Simulation summary

| Compound | Symmetry | Case | Functional | Remark | Result |
|---|---|---|---|---|---|
| activated complex in the gas-phase protolytic reaction between Ga(CH3)3 and HCOOH that yields Ga(HCOO)(CH3)2 and CH4 | - | on the singlet surface | ωB97X-D3(BJ) | - | H-C distance (forming bond) 1.44 Å; H-C Mayer bond order (forming bond) 0.44 |
| subsurface O migration toward the (111) surface of Cu | - | 2.0 O atoms/nm², from the lowest-energy site at a depth of 2.15–4.3 Å to the lowest-energy site within 2.15 Å below the surface | rev-vdW-DF2 | - | overall barrier (without zero-point energy) 0.86 eV; zero-point correction to the barrier 0 eV; rate prefactor (300 °C) 4.6e+12 s⁻¹ |
| amorphous Al2O3 surface bearing 7.2 OH groups per nm² | - | reaction O-H* + Mo(NtBu)2(NMe2)2 → O-Mo(NtBu)2(NMe2)* + HNMe2 (Mo(NtBu)2(NMe2)2 = bis(tert-butylimido)bis(dimethylamido)molybdenum) at a full inhibitor layer of bis(dimethylamino)dimethylsilane (bound by SiMe2(NMe2)2 + H* → SiC4H12N* + C2H7N; 1.8 per nm²), simulation cell cross-section 1.11 nm² | HSE06-D3(BJ)//r²SCAN+rVV10 | not checked against measurements; one patch of a glass that a learned potential made; the slab has a lower form | reaction energy (from the separated reactants to the adsorbed products) -0.03 eV |
| adsorbed CH2CHCH2 on the Co/Si-terminated (110) surface of CoSi2 | - | cell cross-section 1.21 nm^2 | r²SCAN+rVV10//rev-vdW-DF2 | not checked against measurements; the surface itself rearranges; a forced packing, past saturation | mean formation energy per adsorbate (8.2 per nm², against CH4(g) and H2(g)) 3.82 eV |
| amorphous In-Ga-Zn-O (In:Ga:Zn = 5:1:6) | - | O atom (bonded to 2 In, 1 Ga and 1 Zn; 3.27 Å from the defect) at an O vacancy holding one H (charge +1; as H on metal; the missing O was bonded to 4 In; nearest metals In at 1.9 Å, In at 2.3 Å, In at 2.3 Å, In at 2.4 Å and In at 3.8 Å) | r2SCAN meta-GGA | not checked against measurements; a learned potential made the glass; without the cell's charged background, about 0.2 eV higher per unit of positive charge; with the core hole its sign may differ | initial-state O 1s binding-energy shift (relative to its element's mean in the defect-free film) 0.25 eV; initial-state O 1s binding-energy shift (relative to the same atom without the defect) 0.05 eV |
| zinc-blende GeSi | F-43m | H on Ge's site | HSE06 hybrid DFT | a charge may not be stable | transition level above valence band (+1/0) 0.09 eV; transition level below conduction band (+1/0) 1.01 eV; transition level above valence band (-1/-2) 0.84 eV; transition level below conduction band (-1/-2) 0.26 eV |
| reaction NH3* + Cl* → NH2* + HCl* on Al-terminated Al3Ti(110) | - | - | rev-vdW-DF2 | - | N-H distance in the transition state (breaking bond) 1.73 Å; H-Cl distance in the transition state (forming bond) 1.38 Å; magnitude of the transition state's imaginary frequency (rigid slab) 278 cm-1; net Bader charge on the adsorbate in the transition state -0.87 e; zero-point correction to the forward barrier -0.15 eV |
| Na–S pair (neutral atoms, isolated) | - | lowest state found, impact parameter b = 0, vs. Ecm | scalar-relativistic r²SCAN | not checked against measurements | distance of closest approach (at 1000 eV) 0.3726 Å; distance of closest approach (at 3000 eV) 0.2286 Å |
| bare Mo(110) as against amorphous HfO2 with 6.7 × 10¹⁴ OH/cm² | - | initial uptake of MoO2Cl2 after the inhibitor butanal (100 Pa; a full layer wherever it stays), precursor gas at 10 Pa | transition-state theory on optB88-vdW//r²SCAN+rVV10 (no better than guessing on published processes) | r2SCAN+rVV10 missed its lab check on sticking probabilities; first steps on ideal surfaces, not a film's selectivity; one patch of a glass that a learned potential made; the limits are for a further step that takes 1 s or no time; this approach missed its lab check on selectivity; uptake on HfO2 is rough; uptake on Mo(110) is rough | lower limit of log10 of the uptake rate on Mo(110) over that on HfO2 (550 °C) -11.2; upper limit of log10 of the uptake rate on Mo(110) over that on HfO2 (550 °C) -9.0 |
| decomposition of surface-bound HCOO to surface-bound CO2 and H on Rh(111) with 11.9 coadsorbed F atoms per nm² | - | cell cross-section 1.01 nm^2 | harmonic transition-state theory on r²SCAN+rVV10//rev-vdW-DF2 | the same calculation in rev-vdW-DF2 missed its lab check on clean surfaces' barriers; the barrier may be too high, as the path starts above the reactants' lowest state; the saddle is mainly another motion than the bond's breaking; the slab's lower magnetic state isn't used | log10 of the forward rate constant in s⁻¹ (200 °C) 0.7; log10 of the forward rate constant in s⁻¹ (300 °C) 2.9; log10 of the forward rate constant in s⁻¹ (400 °C) 4.5; log10 of the backward rate constant in s⁻¹ (300 °C, per site at unit coverages) -2.8 |
| carbon adatom on the (110) face of RhAl with both aluminum and rhodium in the terminating layer | - | - | r²SCAN+rVV10//rev-vdW-DF2 | the same calculation in rev-vdW-DF2 missed its lab check | formation energy (against CH4(g) and H2(g)) 3.01 eV |
| t-ZrO2 | - | Zr-site Ni | r2SCAN meta-GGA | - | unpaired electrons (charge +6) 2; unpaired electrons (charge +5) 1; unpaired electrons (charge +4) 0.0; unpaired electrons (charge -1) 3; unpaired electrons (charge -2) 2; unpaired electrons (charge -3) 1 |
| gaseous InCl3(NH2Me) | - | - | PBE0-D3(BJ) | - | dipole moment 6.14 D; HOMO energy -8.69 eV; computed HOMO-LUMO gap 7.00 eV; zero-point energy 186.6 kJ/mol; standard entropy at 298 K 429 J/(mol K); harmonic wavenumber of the strongest infrared band 369 cm-1 |
| Al,Si-codoped m-ZrO2 (P21/c), 12.5% Al and 6.25% Si per cation site, compensating V_O on 3.12% of O sites | - | fully relaxed, single Zr26Al4Si2O62 SQS | HSE06 on r²SCAN+rVV10 geometries | not checked against measurements; the polar phase is strongly distorted | energy relative to the polar Pca21 phase -108.9 meV per formula unit |
| gaseous Fe(chd)(CO)2 | - | name: dicarbonyl(1,3-cyclohexadiene)iron | B2GP-PLYP-D3(BJ)//ωB97X-D3(BJ) | not checked against measurements; a ground state's spin is unsure | adiabatic ionization energy 6.94 eV |
| Ni–Re pair (neutral atoms, isolated) | - | lowest state found, a positive value means Re is the positive end of the dipole | scalar-relativistic r²SCAN | - | dipole moment (1.4 Å apart) 1.46 D; dipole moment (1.5 Å apart) 1.24 D; dipole moment (1.6 Å apart) 0.98 D; dipole moment (1.8 Å apart) 0.49 D; dipole moment (2 Å apart) 0.16 D |
| amorphous In-Ga-Zn-O (In:Ga:Zn = 3:1:1) | - | O atom (bonded to 3 In and 1 Zn; 3.68 Å from the defect) at an O vacancy holding one H (charge +1; as H on metal; the missing O was bonded to 1 In and 3 Zn; nearest metals Zn at 2.0 Å, Zn at 2.1 Å, Zn at 2.4 Å, In at 2.5 Å and In at 3.0 Å) | HSE06 on r²SCAN geometries | such values missed their lab check; a learned potential made the glass | quadrupole coupling C_Q of ¹⁷O 2.03 MHz |
| gas-phase dissociative ionization e⁻ + BMeF → BMe⁺ + F + 2 e⁻ | - | - | B2GP-PLYP-D3(BJ)//ωB97X-D3(BJ) | not checked against measurements | thermochemical threshold energy at 0 K 14.66 eV |
| amorphous In-Ga-Zn-O (In:Ga:Zn = 1:2:1) | - | O atom (bonded to 1 In and 2 Ga at 1.85 to 2.14 Å), defect-free, melt-quenched sample 1 | HSE06 on r²SCAN geometries | such values missed their lab check; a learned potential made the glass | quadrupole coupling C_Q of ¹⁷O 6.44 MHz |
| reactant complex of the gas-phase reaction Hf(N(CH3)2)3Cp + SiH3OH → Hf(N(CH3)2)3(OSiH3) + CpH | - | singlet; second reactant: a molecular model of a lone silanol, in its smallest model; surface modeled: silica | ωB97X-D3(BJ) | - | H-C distance (bond that the reaction forms) 3.21 Å; H-C Mayer bond order (bond that the reaction forms) 0.00 |
| single Cs atom on suspended single-layer 1H-MoS2 with one V_S in the top face | - | at the site where it settles coming from above | r²SCAN+rVV10 | this method missed its lab check | height above the sheet's mid-plane 3.68 Å |
| amorphous ternary oxide containing indium and gallium in a mole ratio of 3 to 1 | - | O atom (neighbours Ga at 1.86 Å (which has 4 O), In at 2.20 Å (5 O), In at 2.20 Å (6 O), In at 2.25 Å (5 O)), defect-free, melt-quenched sample 4, broadened by 1 eV, energy scale aligned to the experimental peak of ZnO | r²SCAN with half a core hole | not checked against measurements; a learned potential made the glass | peak cross-section of the O K-edge absorption (1st of 2 peaks) 1.09 Mb; peak cross-section of the O K-edge absorption (2nd of 2 peaks) 1.24 Mb |
| ZrO2 in the tetragonal P42/nmc structure with Pb replacing 6.25% of the cations, charge-balanced by vacancies on 3.12% of the O sites | - | fully relaxed, single Zr30Pb2O62 SQS | r²SCAN+rVV10 | - | volume per cation site 34.03 Å³ |
| adsorbed CF3CO on Ru(0001) | - | - | rev-vdW-DF2 | - | net Bader charge on the adsorbate -0.76 e; work function change on adsorption (one adsorbate per 1.02 nm²) 0.35 eV; highest harmonic wavenumber of the adsorbate 1162 cm-1 |